DFT results

Calculations on V_O near the a-ZrO2/a-Al2O3 interface (0.1 Å into the amorphous Al2O3 from interface 1, total charge +1, reaction: H in the O vacancy → the vacancy + H on a nearby anion) with r²SCAN + transition-state theory with a kT/h prefactor (remark: one path at one site in one model; an end point may not be fully relaxed; not checked against measurements) yield a log10 of the ZPE-corrected reverse rate constant in s⁻¹ at 125 °C of 7.4 and a log10 of the ZPE-corrected reverse rate constant in s⁻¹ at 400 °C of 9.9.
Calculations on an As dangling bond with mixed Al/Ga/In back bonds (one of each) near the As-terminated In0.5Ga0.5As(001)/Al2O3 interface (1.1 Å into the In0.5Ga0.5As from interface 1, the upper As-terminated (001) face of In0.5Ga0.5As against Al2O3, total charge +1, reaction: As-H → bare As + H in a nearby bond) with r²SCAN + transition-state theory with a kT/h prefactor (remark: one path at one site in one model; the bonds that change differ from those named; may include a change elsewhere in the stack; not checked against measurements) yield a log10 of the ZPE-corrected reverse rate constant in s⁻¹ at 125 °C of 6.6 and a log10 of the ZPE-corrected reverse rate constant in s⁻¹ at 400 °C of 9.4.
Calculations on an O vacancy near the interface of amorphous Al2O3 on amorphous In3GaZn2O8 (2.2 Å into the amorphous Al2O3 from interface 1, total charge +2, reaction: H in the O vacancy + H on a nearby anion → the vacancy + H2) with HISS + transition-state theory with a kT/h prefactor (remark: one path at one site in one model; not checked against measurements) yield a log10 of the ZPE-corrected reverse rate constant in s⁻¹ at 125 °C of 9.9 and a log10 of the ZPE-corrected reverse rate constant in s⁻¹ at 400 °C of 11.4.
With HISS + transition-state theory with a kT/h prefactor, we obtain for V_O near the a-HfO2/a-In3GaZn2O8 interface (0.5 Å into the amorphous In3GaZn2O8 from interface 2, total charge 0, reaction: the O vacancy + H2 → 2 H on its cations) (remark: one path at one site in one model; may include a change elsewhere in the stack; a lower spin state wasn't relaxed; not checked against measurements) a log10 of the ZPE-corrected reverse rate constant in s⁻¹ at 125 °C of -7.6 and a log10 of the ZPE-corrected reverse rate constant in s⁻¹ at 400 °C of 1.0.
Calculations on a regular In-O bond near the interface of amorphous Al2O3 on amorphous InGaZnO4 (3.3 Å into the amorphous InGaZnO4 from interface 2, total charge 0, reaction: In-O + H2 → In-H + H-O) with r²SCAN+rVV10 + transition-state theory with a kT/h prefactor (remark: one path at one site in one model; may include a change elsewhere in the stack; the products have a lower arrangement; not checked against measurements) yield a log10 of the ZPE-corrected reverse rate constant in s⁻¹ at 125 °C of 10.9 and a log10 of the ZPE-corrected reverse rate constant in s⁻¹ at 400 °C of 11.9.
Calculations on V_O near the a-Al2O3/a-SiO2 interface (2.1 Å into the amorphous Al2O3 from interface 1, total charge +1, reaction: H in the O vacancy → the vacancy + H on a nearby anion) with r²SCAN + transition-state theory with a kT/h prefactor (remark: one path at one site in one model; the products have a lower arrangement; not checked against measurements) yield a log10 of the ZPE-corrected reverse rate constant in s⁻¹ at 125 °C of 10.4 and a log10 of the ZPE-corrected reverse rate constant in s⁻¹ at 400 °C of 11.7.
With r²SCAN+rVV10 + transition-state theory with a kT/h prefactor, we obtain for oxygen vacancy (V_O) close to the interface between amorphous SiO2 and amorphous InGaZnO4 (model 2) (2.1 Å into the amorphous InGaZnO4 from interface 2, total charge 0, reaction: the O vacancy + H2 → 2 H on its cations) (remark: one path at one site in one model; the H2 is bound to the site; a lower spin state wasn't relaxed; not checked against measurements) a log10 of the ZPE-corrected reverse rate constant in s⁻¹ at 125 °C of 0.2 and a log10 of the ZPE-corrected reverse rate constant in s⁻¹ at 400 °C of 5.6.
Calculations on a threefold-coordinated N with a dangling bond (bonded to two Si and one Ga) near Si3N4/Al0.25Ga0.75N interfaces on polar Al0.25Ga0.75N faces (1.5 Å into the amorphous Si3N4 from interface 1, the metal face, (0001), of Al0.25Ga0.75N against Si3N4, total charge 0, reaction: N• + H2 → N-H + H) with HSE06 + transition-state theory with a kT/h prefactor (remark: one path at one site in one model; the bonds that change differ from those named; the released atom ends up bonded, not free; more than one step, with one saddle converged; not checked against measurements) yield a log10 of the ZPE-corrected reverse rate constant in s⁻¹ at 125 °C of -17.0 and a log10 of the ZPE-corrected reverse rate constant in s⁻¹ at 400 °C of -4.5.
Calculations on Si dangling bond back-bonded to two N and one O near the Si4O5N2/Si(001) interface (1.9 Å into the amorphous Si4O5N2 from interface 1, total charge 0, reaction: Si-H + NH3 → Si-NH2 + H2) with HISS + transition-state theory with a kT/h prefactor (remark: one path at one site in one model; a route with other bond changes is lower; an end point may not be fully relaxed; more than one step, with one saddle converged; not checked against measurements) yield a log10 of the ZPE-corrected reverse rate constant in s⁻¹ at 125 °C of -21.6 and a log10 of the ZPE-corrected reverse rate constant in s⁻¹ at 400 °C of -7.3.
With r²SCAN + transition-state theory with a kT/h prefactor, we obtain for a Si dangling bond (backed by three Si, a centre of the Pb family) near the interface of (110) silicon with a SiO2 overlayer (0.9 Å into the Si from interface 1, total charge 0, reaction: Si• + HCl → Si-Cl + H) (remark: one path at one site in one model; the released atom ends up bonded, not free; not checked against measurements) a log10 of the ZPE-corrected reverse rate constant in s⁻¹ at 125 °C of -0.2 and a log10 of the ZPE-corrected reverse rate constant in s⁻¹ at 400 °C of 5.4.
Calculations on a C dangling bond (backed by three Si) near the interface of Al2O3 on 4H-SiC(0001) (1.0 Å into the 4H-SiC from interface 2, the C face, (000-1), of 4H-SiC against Al2O3, total charge 0, reaction: among the atoms of C• + H2, a step that breaks C-H and Al-H and forms C-H, Al-H and Al-H) with HISS + transition-state theory with a kT/h prefactor (remark: one path at one site in one model; a more direct path may be much lower; the dangling bond's spin starts on another atom; an end point may not be fully relaxed; more than one step, with one saddle converged; the same calculation in HSE06 missed its lab check) yield a log10 of the ZPE-corrected reverse rate constant in s⁻¹ at 125 °C of 5.3 and a log10 of the ZPE-corrected reverse rate constant in s⁻¹ at 400 °C of 8.6.
With RPBE + transition-state theory with a kT/h prefactor, we obtain for a threefold-coordinated Si with two C and one N neighbours and an unpaired dangling bond, near the nitrided SiO2/4H-SiC(11-20) interface (0.6 Å into the 4H-SiC from interface 1, total charge 0, reaction: Si• + HF → Si-F + H) (remark: one path at one site in one model; the products have a lower arrangement; not checked against measurements) a log10 of the ZPE-corrected reverse rate constant in s⁻¹ at 125 °C of 1.2 and a log10 of the ZPE-corrected reverse rate constant in s⁻¹ at 400 °C of 6.2.
Calculations on an N dangling bond (backed by two Si) near the interface of nitrided SiO2 on Si0.75Ge0.25(110) strained to Si (0.3 Å into the amorphous SiO2 from interface 2, total charge 0, reaction: N• + H2 → N-H + H) with r²SCAN + transition-state theory with a kT/h prefactor (remark: one path at one site in one model; the released atom ends up bonded, not free; not checked against measurements) yield a log10 of the ZPE-corrected reverse rate constant in s⁻¹ at 125 °C of -2.9 and a log10 of the ZPE-corrected reverse rate constant in s⁻¹ at 400 °C of 3.8.
With HSE06 + transition-state theory with a kT/h prefactor, we obtain for Si dangling bond back-bonded to two Si and one O near the HfSiO4/Si(001) interface (0.6 Å into the Si from interface 2, the lower (001) face of Si against HfSiO4, total charge 0, reaction: Si• + HF → Si-F + H) (remark: one path at one site in one model; the released atom ends up bonded, not free; an end point may not be fully relaxed; more than one step, with one saddle converged; not checked against measurements) a log10 of the ZPE-corrected reverse rate constant in s⁻¹ at 125 °C of -10.1 and a log10 of the ZPE-corrected reverse rate constant in s⁻¹ at 400 °C of -0.5.
Calculations on a C dangling bond (backed by three C) near the interface of SiO2 on diamond(111) (0.8 Å into the diamond from interface 2, total charge 0, reaction: C• + H2 → C-H + H) with HSE06 + transition-state theory with a kT/h prefactor (remark: one path at one site in one model; not checked against measurements) yield a log10 of the ZPE-corrected reverse rate constant in s⁻¹ at 125 °C of 9.6 and a log10 of the ZPE-corrected reverse rate constant in s⁻¹ at 400 °C of 11.2.
Calculations on a Ga dangling bond (backed by three N) near the interface of Al2SiO5 on GaN(0001) (0.9 Å into the GaN from interface 1, the Ga face, (0001), of GaN against Al2SiO5, total charge 0, reaction: Ga• + HF → Ga-F + H) with HISS + transition-state theory with a kT/h prefactor (remark: one path at one site in one model; not checked against measurements) yield a log10 of the ZPE-corrected reverse rate constant in s⁻¹ at 125 °C of 4.0 and a log10 of the ZPE-corrected reverse rate constant in s⁻¹ at 400 °C of 7.9.